Calculated properties

## AlN (P63mc), Ca migration by the vacancy mechanism, wurtzite, on Al's site, paired with a vacancy of Al, charge -4
r2SCAN results
remark: The guest and the vacancy have formal charges of one sign, so they may repel, and be kept together only by the definition
migration barrier in the (0 0 1) plane: 2.62 eV
maximum E$_{saddle}$ among steps that move the dopant: 0.56 eV
upper-bound estimate of the three-dimensional migration energy barrier: 3.16 eV

## ZnTe (F-43m), Ag migration by the interstitial mechanism, zinc-blende, charge +1
HSE06 results
migration barrier in all three dimensions: 0.26 eV

## tetragonal BaCo$_2$B$_2$ (I4/mmm), B vacancy hopping, path: the easiest
r2SCAN on a learned potential's paths results
barrier height for migration: 3.57 eV

## lanthanum sesquioxide, Zn hopping between interstitial positions, hexagonal, 2+ charge state
RPA+ on r2SCAN's orbitals results
remark: The lowest form's or the saddle's largest moves, in the smaller cell and then in HSE06, add up to over 0.8 Å, so HSE06's value is less sure; this method missed its lab check
migration barrier in the (0 0 1) plane: 0.33 eV

## tetragonal La$_2$SbTe (P4/mmm), La vacancy hopping, path: the easiest
r2SCAN+rVV10 on a learned potential's paths results
barrier height for migration: 2.38 eV

## diindium trioxide, Ta hopping between interstitial positions, bixbyite, 5+ charge state
RPA+ on r2SCAN's orbitals results
remark: In r2SCAN a form with the displaced host atom further from the guest, or the host further rearranged, lies up to 1.2 eV below the lowest compact form; this method missed its lab check
migration energy for three-dimensional diffusion: 1.62 eV

## rhombohedral lithium metatantalate (R3c), P hopping between interstitial positions, rhombohedral, 5+ charge state
r2SCAN results
remark: In r2SCAN a form with the displaced host atom further from the guest, or the host further rearranged, lies up to 1.1 eV below the lowest compact form; The lowest form's or the saddle's largest moves, in the smaller cell and then in HSE06, add up to over 0.8 Å, so HSE06's value is less sure
migration barrier in all three dimensions: 2.41 eV

## gallium mononitride, B hopping between interstitial positions, 3+ charge state
r2SCAN results
migration barrier in the (0 0 1) plane: 1.22 eV
upper-bound estimate of the three-dimensional migration energy barrier: 2.36 eV

## WS2 (P63/mmc), Br migration by the interstitial mechanism, bulk 2H, charge +1
HSE06 results
migration barrier in the (0 0 1) plane: 0.27 eV

## tetragonal ordered Mg$_{0.5}$Zn$_{0.5}$Se (P-4m2), Se hopping between interstitial positions, path: the easiest
HSE06 on a learned potential's paths results
barrier height for migration: 0.42 eV

## zinc monosulfide, Mo hopping between interstitial positions, zinc-blende, 3+ charge state, unpaired electrons: 3
RPA+ on HSE06's orbitals results
remark: this method missed its lab check
migration energy for three-dimensional diffusion: 1.50 eV

## zinc monoxide, C hopping between interstitial positions, 4+ charge state
HSE06 results
migration barrier in the (0 0 1) plane: 1.52 eV

## hafnium(IV) oxide, H hopping between interstitial positions, polar orthorhombic, 1- charge state
HSE06 results
remark: this method missed its lab check
barrier height for migration in the [1 0 0] direction: 0.82 eV

## boron monoarsenide, Co hopping between interstitial positions, zinc-blende, 1+ charge state, unpaired electrons: 2
RPA+ on r2SCAN's orbitals results
remark: this method missed its lab check
migration energy for three-dimensional diffusion: 1.89 eV

## o-MAX TiMo$_2$AlC$_2$, Al vacancy hopping, path: the easiest
r2SCAN on a learned potential's paths results
barrier height for migration: 0.62 eV

## indium gallium zinc oxide, B hopping between interstitial positions, ordered crystalline, 3+ charge state
HSE06 results
remark: this method missed its lab check
barrier height for migration in the [0 1 0] direction: 1.30 eV

## tetragonal titanium(IV) oxide (I4$_1$/amd), N hopping between interstitial positions, anatase, 3+ charge state
HSE06 results
migration barrier in all three dimensions: 1.75 eV

## cubic yttrium aluminium garnet (Ia-3d), Fe hopping between interstitial positions, garnet, 3+ charge state, unpaired electrons: 5
r2SCAN results
migration barrier in all three dimensions: 0.91 eV

## elemental silicon, diffusion of Si-site Sn via Si vacancies, neutral charge state
r2SCAN results
remark: In r2SCAN, at the lowest form, the triplet lies only +0.04 eV from the closed shell before it relaxes, and it has a path only in the smaller cell
migration barrier in all three dimensions: 1.58 eV

## zirconium(IV) oxide, S hopping between interstitial positions, monoclinic, 2+ charge state
r2SCAN results
remark: this method missed its lab check
migration barrier in the (1 0 0) plane: 2.39 eV

## monoclinic Ba$_2$SrAl$_2$P$_4$ (C2/m), P hopping between interstitial positions, path: the easiest
HSE06 on a learned potential's paths results
barrier height for migration: 0.58 eV

## carborundum, Al hopping between interstitial positions, 4H, 1+ charge state
RPA+ on HSE06's orbitals results
remark: this method missed its lab check
migration barrier in the (0 0 1) plane: 1.28 eV

## scandium sesquioxide, Mg hopping between interstitial positions, bixbyite, 2+ charge state
HSE06 results
remark: 1 of the search's elastic bands or relaxations gave no result, which could hide a lower path; this method missed its lab check
migration energy for three-dimensional diffusion: 1.54 eV

## tetragonal tin(IV) oxide (P4$_2$/mnm), In hopping between interstitial positions, rutile, 3+ charge state
r2SCAN results
ΔE$_m$ ([0 0 1] direction): 0.40 eV
upper-bound estimate of the three-dimensional migration energy barrier: 1.56 eV

## gallium monoarsenide, Be hopping between interstitial positions, 2+ charge state
RPA+ on r2SCAN's orbitals results
migration energy for three-dimensional diffusion: 0.76 eV

## disilicon dinitride oxide, H hopping between interstitial positions, orthorhombic, 1- charge state
r2SCAN results
remark: this method missed its lab check
barrier height for migration in the [0 1 0] direction: 0.92 eV

## α-elemental boron (R-3m), B vacancy hopping, path: the easiest
HSE06 on a learned potential's paths results
barrier height for migration: 1.71 eV

## orthorhombic ZnGeN2 (Pna21), Zn migration by the interstitial mechanism, charge: 2, path: the easiest
HSE06 on a learned potential's paths results
barrier height for migration: 0.24 eV

## magnesium monoxide, diffusion of O-site N via O vacancies, 1+ charge state
HSE06 results
migration barrier in all three dimensions: 2.46 eV
maximum E$_{saddle}$ among steps that move the dopant: 2.46 eV

## ordered In$_{0.5}$Ga$_{0.5}$As, Sb hopping between interstitial positions, ordered zinc-blende, 1+ charge state
RPA+ on HSE06's orbitals results
remark: The search reached its limit of time before it had tried every likely hop, so a lower path is likelier than usual; The program warned of gap_may_close
barrier height for migration in the [1 0 0] direction: 0.96 eV

## monoclinic aluminum(III) oxide (C2/m), La hopping between interstitial positions, θ-phase, 3+ charge state
r2SCAN results
ΔE$_m$ ([0 1 0] direction): 1.62 eV
two-dimensional migration barrier ΔE$_m$ in the (2 0 -1) plane (upper limit): 2.71 eV
upper-bound estimate of the three-dimensional migration energy barrier: 3.34 eV

## yttrium(III) fluoride, diffusion of F-site O via F vacancies, orthorhombic, neutral charge state
RPA+ on HSE06's orbitals results
remark: this method missed its lab check
migration energy for three-dimensional diffusion: 0.55 eV